| formula | symmetry | method | result |
|---|---|---|---|
| Sr<sub>3</sub>Ga<sub>4</sub>Sn<sub>4</sub> | Immm | DFT-r2SCAN | resistivity times mean free path along worst axis 154 ×10⁻¹⁶ Ω m² |
| HfTa<sub>6</sub>Mo<sub>2</sub> | C2/m | DFT-r2SCAN | resistivity times mean free path along worst axis 16.1 ×10⁻¹⁶ Ω m² |
| La<sub>2</sub>SbTe | P4/mmm | r2SCAN+rVV10 | resistivity times mean free path along worst axis 23.7 ×10⁻¹⁶ Ω m² |
| YPd<sub>8</sub>Zn<sub>2</sub> | C2/m | DFT-r2SCAN | resistivity times mean free path along worst axis 25.9 ×10⁻¹⁶ Ω m² |
| Ni<sub>4</sub>ZnAl<sub>5</sub> | P4/mmm | DFT-r2SCAN | resistivity times mean free path along worst axis 13.3 ×10⁻¹⁶ Ω m² |
| Au<sub>2</sub>Ga<sub>2</sub>Al | P6<sub>3</sub>/mmc | DFT-r2SCAN | resistivity times mean free path along worst axis 23.9 ×10⁻¹⁶ Ω m² |
| Y<sub>5</sub>AgZn<sub>2</sub> | I4/mcm | DFT-r2SCAN | resistivity times mean free path along worst axis 28.4 ×10⁻¹⁶ Ω m² |
| Co<sub>2</sub>Ni<sub>3</sub> | Fdd2 | DFT-r2SCAN | resistivity times mean free path along worst axis 11.6 ×10⁻¹⁶ Ω m²; spin polarisation of current 80 % |
| Zr<sub>3</sub>Ni<sub>2</sub>IrZn<sub>3</sub> | P-62m | DFT-r2SCAN | resistivity times mean free path along worst axis 15.8 ×10⁻¹⁶ Ω m² |
| Nb<sub>3</sub>Co<sub>3</sub>Ir<sub>2</sub> | Pmmm | DFT-r2SCAN | resistivity times mean free path along worst axis 29.7 ×10⁻¹⁶ Ω m² |
| ScPd<sub>2</sub>Sb | I4/mmm | DFT-r2SCAN | resistivity times mean free path along worst axis 57.0 ×10⁻¹⁶ Ω m² |
| BaPt<sub>2</sub>Cu | R3m | DFT-r2SCAN | resistivity times mean free path along worst axis 60.6 ×10⁻¹⁶ Ω m² |
| SrRh<sub>2</sub>Zn<sub>3</sub> | P6/mmm | DFT-r2SCAN | resistivity times mean free path along worst axis 37.4 ×10⁻¹⁶ Ω m² |
| VCoIr2 | P4/mmm | DFT-r2SCAN | resistivity times mean free path along worst axis 13.4 ×10⁻¹⁶ Ω m² |
| Ca3Y | P-6m2 | DFT-r2SCAN | resistivity times mean free path along worst axis 124 ×10⁻¹⁶ Ω m² |
| Sr<sub>2</sub>NiSbN | P4/mmm | DFT-r2SCAN | resistivity times mean free path along worst axis 269 ×10⁻¹⁶ Ω m² |
| ScHf3Fe4 | R-3m | DFT-r2SCAN | resistivity times mean free path along worst axis 16.3 ×10⁻¹⁶ Ω m² |
| YSc<sub>2</sub>MgAu<sub>4</sub> | R-3m | DFT-r2SCAN | resistivity times mean free path along worst axis 20.4 ×10⁻¹⁶ Ω m² |
| Ca<sub>2</sub>FeNi<sub>3</sub>As<sub>4</sub> | P-4m2 | DFT-r2SCAN | resistivity times mean free path along worst axis 46.8 ×10⁻¹⁶ Ω m² |
| ZrTi2In | P4/mmm | DFT-r2SCAN | resistivity times mean free path along worst axis 31.6 ×10⁻¹⁶ Ω m² |
| NbNiSe3 | P21/m | r2SCAN+rVV10 | resistivity times mean free path along worst axis 81.4 ×10⁻¹⁶ Ω m² |
| CaY2ScBi4 | P2/m | r2SCAN+rVV10 | resistivity times mean free path along worst axis 40.6 ×10⁻¹⁶ Ω m² |
| Y<sub>2</sub>PdGe<sub>3</sub> | P6/mmm | DFT-r2SCAN | resistivity times mean free path along worst axis 24.8 ×10⁻¹⁶ Ω m² |
| Mg<sub>8</sub>ZnIn<sub>5</sub> | I-4 | DFT-r2SCAN | resistivity times mean free path along worst axis 17.0 ×10⁻¹⁶ Ω m² |